Simulation summary

Task: estimate the LAK on r2SCAN geometries result for an H atom (of a hydroxyl; nearest O at 1.001 and 1.67 Å; its O has In at 2.09 Å (which has 5 O), Zn at 2.09 Å (4 O), In at 2.27 Å (6 O)) at interstitial H (charge +1; as a hydroxyl; nearest metals In at 2.4 Å, In at 2.7 Å, Zn at 2.8 Å, Ga at 2.8 Å and In at 2.9 Å) in InGaZnO₄ in the amorphous state (remark: such values missed their lab check, which had only other elements; a learned potential made the glass).
Answer: quadrupole coupling C_Q of ²H 0.191 MHz and field-gradient asymmetry η 0.07